First-principles data

Within r2SCAN+rVV10 with HSE06 band edges, single-layer platinum ditelluride/titanium diselenide (remark: this method failed a lab check: a barrier's change between two contacts, against spectra) is found to have an electron barrier of 0.977 eV and a hole barrier of -0.326 eV.
Within r2SCAN+rVV10 with HSE06 band edges, I4/mcm Zr2Si(001) on Fm-3m NaF(100) (remark: this method failed a lab check: a barrier's change between two metals on one substrate) is found to have an electron barrier of 1.60 eV and a hole barrier of 7.24 eV.
Fm-3m Co2MnSi(111) on I41/a SrWO4(112) was studied in r2SCAN+rVV10 with HSE06 band edges (remark: this method failed a lab check: a barrier's change between two metals on one substrate), where its electron barrier equals 1.19 eV and its hole barrier equals 4.76 eV.
a cubic tantalum nitride (100) contact on tetragonal Ba2OTe(001) was studied in r2SCAN+rVV10 with HSE06 band edges (remark: this method failed a lab check: a barrier's change between two metals on one substrate), where its electron barrier equals -0.0155 eV and its hole barrier equals 2.43 eV.
Within r2SCAN+rVV10 with HSE06 band edges, C2/m Nb2Se(100) on P63mc AlN(10-10) (remark: this method failed a lab check: a barrier's change between two metals on one substrate) is found to have an electron barrier of 2.94 eV and a hole barrier of 2.71 eV.
Within r2SCAN+rVV10 with HSE06 band edges, Zr(0001) on Sr-ended SrHfO3(101) (orthorhombic perovskite structure) is found to have an electron barrier of 1.32 eV.
an orthorhombic dicobalt silicide (101) contact on zinc-blende aluminum antimonide (111)A, coincidence cell 3 was studied in r2SCAN+rVV10 with HSE06 band edges (remark: this method failed a lab check: a barrier's change between two metals on one substrate), where its electron barrier equals 1.07 eV and its hole barrier equals 0.480 eV.
a hexagonal carbon(0001) contact on cubic zinc sulfide (110) was studied in r2SCAN+rVV10 with HSE06 band edges (remark: this method failed a lab check: a barrier's change between two metals on one substrate), where its electron barrier equals 1.32 eV and its hole barrier equals 2.08 eV.